DFT results

We ran HSE06 (relaxed in HSE06) on O interstitial defect in amorphous InGaZnO₄, cooling rate = 3 K/ps (peroxo site, q = 0 geometry: d(O–Ga) = 2.02 Å, d(O–In) = 2.22 Å, d(O′–In) = 2.16 and 2.24 Å) (remark: a learned potential made the glass; not checked against measurements, and a related check on crystals missed; the RPA puts such levels lower in energy; one site in one model) and found that its Ec − ε(-2/0) is 1.05 eV.

We ran LAK with a full core hole on r²SCAN geometries on an O atom (neighbours Zn at 1.90 Å (which has 4 O), Zn at 1.90 Å (4 O), In at 2.10 Å (5 O)) in amorphous In-Ga-Zn oxide (In:Ga:Zn = 1:1:4) (defect-free, quenched sample 1, 1 eV broadening, energy scale calibrated to ZnO's measured peak) (remark: not checked against measurements; a learned potential made the glass) and found that its cross section at the 1st of 3 maxima in the O K-edge NEXAFS spectrum is 0.88 Mb, its O K-edge absorption cross section at the 2nd of 3 peaks is 0.74 Mb and its photoabsorption cross-section σ at the 3rd of 3 O K-edge peaks is 0.46 Mb.

When a C atom (bonded to H, O and 2 C) of intact adsorbed AlMe2(OiPr) on bare, unpassivated (110) NiAl (1.08 nm⁻² coverage) is calculated with r²SCAN+rVV10, the C-H bond distance is 1.10 Å, the C-O bond distance is 1.46 Å, the carbon–carbon bond length is 1.51 Å and the height relative to the topmost heavy atom of the surface before adsorption is 3.0 Å.

We ran CCSD(T)//ωB97X-D3(BJ) on the gas-phase reaction e + CuCl(N₂) → N₂⁺ + CuCl + 2e (remark: not checked against measurements) and found that its 0 K thermochemical threshold energy is 16.75 eV.

We ran optB88-vdW//rev-vdW-DF2 on the reaction Al(C2H5)2(Cp)* → Al(C2H5)2* + (Cp)* on Al/Rh-terminated RhAl(110) (remark: this method puts whole depositions too far uphill) and found that its surface reaction energy ΔE, each adsorbate in its own cell is 0.03 eV.

We ran r²SCAN on r²SCAN+rVV10 geometries on a surface N atom (bonded to 2 H and Si, and to Hf of the adsorbate; donating an H bond to N; 0.1 Å above the adsorbate-free surface's top heavy atom; one of 3 alike) beside the adsorbed product of the step N-HfCl3* + N2H4 → N-HfCl2(NHNH2)* + HCl (earlier: HfCl4 binds at N-H and loses Cl as HCl) on (0001)-oriented β-Si₃N₄ with surface concentrations of 6.0 × 10¹⁴ NH₂/cm² and 6.0 × 10¹⁴ NH/cm² (0.67 nm⁻² coverage) (remark: the product may have lower forms) and found that its atoms-in-molecules (AIM) charge on N in the ground state is -1.65 e, its net Bader charge of the core-ionized nitrogen atom, core-hole charge included is -1.45 e and its difference between the highest and lowest initial-state N 1s shifts of like atoms is 0.57 eV.

We ran ωB97M-V/SMD//B3LYP-D4 with 12 explicit outer waters on the acid–base equilibrium HSO₃⁻ ⇌ H⁺ + SO₃²⁻ in aqueous medium (ligand, in any protonation state: sulfite) (remark: the method's mean absolute error on like measurements is 1.1 log units) and found that its acid ionization constant (pK_a) at 25 °C is 6.5 and its standard Gibbs free energy change for the reaction at 25 °C is 37.2 kJ/mol.

We ran r2SCAN on Pt on Ti's site in TiAl3 in I4/mmm (remark: not checked against measurements) and found that its Pt impurity formation energy, referenced to bulk Pt and bulk Ti is 0.20 eV.